With r2SCAN ΔSCF on r2SCAN+rVV10 geometries, we obtain for a C atom (bonded to 2 H, C and P) of intact adsorbed BuPO3H2 on amorphous SiO2 with 4.1 F atoms/nm² (coverage 0.69 × 10¹⁴ cm⁻²) (remark: not checked against measurements; one small patch, and a learned potential made the glass; the surface is metastable, as it has a lower form) a core-level C 1s binding-energy shift (relative to C bonded to 2 H, C and P in gaseous BuPO3H2) of 0.92 eV, an initial-state part of the C 1s shift (relative to C bonded to 2 H, C and P in gaseous BuPO3H2) of 1.64 eV and a final-state (screening) part of the C 1s shift (relative to C bonded to 2 H, C and P in gaseous BuPO3H2) of -0.72 eV.
Calculations on O3 adsorbed on bare tetragonal SrTiO3(001) with TiO2 termination (undissociated, 0.83 molecules/nm²) with r2SCAN+rVV10 (remark: the gap nearly closes, so it's sensitive to the cell and method; the real surface's reconstruction is left out) yield a deformation energy of the surface of 1.03 eV, an adsorbate deformation energy of 0.34 eV, an adsorbate-surface interaction energy relative to the deformed fragments of -2.57 eV, a nonlocal dispersion contribution to the adsorption energy of -0.20 eV, a change in zero-point vibrational energy on adsorption of 0.03 eV and a highest-frequency harmonic mode of the adsorbate of 1068 cm⁻¹.
Calculations on the Zn_Al-V_N complex in w-AlN (spin-polarized, total moment 0 μB at charge state +2 and 1 μB at charge state +1) with HSE06 (remark: such values missed their lab check) yield a ΔE_rel at q = +2, initial geometry q = +1 of 1.13 eV, a Huang–Rhys factor S for relaxation in charge state +2 from the geometry of charge state +1 of 32, a 1D effective phonon energy ħΩ, charge +2, +2/+1 CCD of 31 meV, a ΔE_rel at q = +1, initial geometry q = +2 of 1.22 eV, a Huang–Rhys factor S for relaxation in charge state +1 from the geometry of charge state +2 of 33 and a 1D effective phonon energy ħΩ, charge +1, +2/+1 CCD of 33 meV.
With r2SCAN+rVV10, we obtain for Al substituting for Mo at the coincidence interface of tetragonal MoSi2(110) with two sheets of graphene (most stable site, one solute atom per 0.71 nm², matched at 4:13 surface cells, rotated by 13.9°, graphene strained by 2.1% and 1.8%) (remark: an idealized interface, with no sites tried inside the graphene) a shortest Al-Si distance from the solute of 2.59 Å, a shortest Al-Mo distance from the solute of 3.11 Å, a q_Bader of the Al solute of 1.59 e and a Voronoi volume of the Al solute of 17.1 Å3.